Formula	Symmetry	Method	Formation energy [eV/atom]
Br1 Cl1 O1 Tl4	P2_1/m	r2SCAN+rVV10	-0.88
C14H8Br6	P-1	r2SCAN+rVV10	0.03